A F-on-O antisite in Nd4Na5Si4O16F in I-4, no. 82 (at (0.2, 0.77, 0.05), Wyckoff 8g, synthesis conditions most conducive to this defect) was studied in r2SCAN with HSE06 band edges, where its defect formation energy at mid-gap equals -0.05 eV.
S on O's site next to interstitial Li in β-Ga2O3 in C2/m was studied in r²SCAN (remark: S_O–Li_i(+5) may not be converged; S_O(+4) may not be converged; the host may rearrange around S_O(+4)), where its complex binding energy for (S_O-Li_i)^••••• formed from S_O^•••• + Li_i^• (isolated defects minus complex) equals -1.08 eV.
Within r²SCAN, a dilute Mn solute in MoCoB in Pnma (remark: it replaces Mo; with a chemical potential of -0.58 eV for the replaced atom) is found to have an enthalpy of dissolution of the solute from its elemental form of 0.18 eV.
A F dopant on an O site in trilithium niobate (Li3NbO4) in P2/c, no. 13 (4g (0.26, 0.14, 0.02)) was studied in HSE (remark: further charges may be stable), where its (+1/-1) charge transition level above the VBM equals 4.18 eV and its (+1/-1) charge transition level below the CBM equals 1.30 eV.
The (1 0 0) surface plane of rubidium tetrafluoroaluminate (RbAlF4) in P4/mbm, no. 127 (top layer F, then RbAlF2, from the bulk band edges) was studied in HSE, where its conduction band minimum below the vacuum level equals -0.1 eV.
An O-on-Cl antisite in cubic antiperovskite Na3OCl was studied in r2SCAN with HSE06 band edges, where its ZPL position for electron capture by a center of charge 0 equals 2.18 eV, its lattice reorganization energy λ (e⁻ capture, initial q = 0) equals 1.35 eV, its ⟨ħω⟩ (e⁻ capture, initial q = 0) equals 33 meV, its Huang–Rhys factor (lower bound) for electron capture in the 0 charge state equals 40.6, its classical electron capture barrier ΔEb (initial charge 0) equals 0.13 eV and its luminescence peak if a centre of charge 0 captures an electron radiatively equals 0.83 eV.
A C dopant on an As site in ordered AlSb0.5As0.5 in I-42d, no. 122 (at the chemical potential limit most favorable to the defect) was studied in r2SCAN+rVV10 with HSE06 band edges, where its defect formation energy at mid-gap equals 1.03 eV.
the (1 1 -1) Mn3Zn3O8 surface in C2/m, no. 12 (top layer a half layer of Zn, then Mn2O4, from the bulk band edges) was studied in r²SCAN, where its E_vac − E_VBM equals 4.4 eV.
NiNbTe2 in Pmna, no. 53 was studied in r2SCAN+rVV10, where its nearest-neighbour Ni–Ni distance equals 2.50 angstrom, its Ni–Te nearest-neighbor distance equals 2.55 angstrom and its Ni–Nb nearest-neighbor distance equals 2.65 angstrom.
Within r²SCAN, the (0 0 1) surface plane of antimony chloride oxide (SbOCl) in P21/c, no. 14 (top layer SbO, then Cl, from the bulk band edges) is found to have a conduction band minimum below the vacuum level of 2.8 eV.
A neutral missing Ti atom in titanium(III) oxide chloride (TiOCl) in Pmmn, no. 59 (Ti-rich regime) was studied in r2SCAN+U+rVV10, where its change in net magnetisation equals 2 μ_B.
the (1 0 2) AlGaCu2Se4 surface in I-42m, no. 121 (top layer AlGaCu2Se4, then AlGaCu2Se4, from the bulk band edges) was studied in r²SCAN, where its E_vac − E_VBM equals 5.1 eV.